Calculated properties

We ran r2SCAN+rVV10 on Si(110) with a full top-site H termination (one H per top Si atom) after adsorbing 4.8 HCl per nm² (1.25 nm² surface cell) (remark: a rebuilt layer, which a real surface needn't reach; this method missed its lab check on level shifts) and found that its vacuum potential energy step change from the unmodified surface, relative to the deep-slab potential is 0.81 eV.

When an O atom (bonded to 1 In, 1 Ga and 2 Zn; 2.75 Å from the defect) at interstitial H (charge +1; as a hydroxyl; nearest metals Ga at 2.3 Å, Ga at 2.7 Å, In at 2.8 Å, Zn at 2.9 Å and In at 3.0 Å) in amorphous InGaZnO₄ quenched at 3 K/ps is calculated with r²SCAN (remark: such values missed their lab check; a learned potential made the glass; includes a lasting rearrangement of the glass), the C_Q(¹⁷O) is 3.62 MHz and the EFG tensor asymmetry is 0.56.

We ran r2SCAN+rVV10//rev-vdW-DF2 on the reaction Al(CH3CH(CH3)O)Cl* → AlCl* + CH3CH(CH3)O* on Al-terminated Al3Ti(110) (remark: this method puts whole depositions too far uphill) and found that its reaction energy with each species adsorbed separately is 0.58 eV.

When the reaction Hdmpd* → dmpd* + H* on Ru(0001) (Hdmpd: 2,4-dimethyl-1,3-pentadiene, dmpd: 2,4-dimethylpentadienyl) is calculated with optB88-vdW//rev-vdW-DF2 (remark: not checked against measurements), the reaction energy with each species adsorbed separately is -0.40 eV.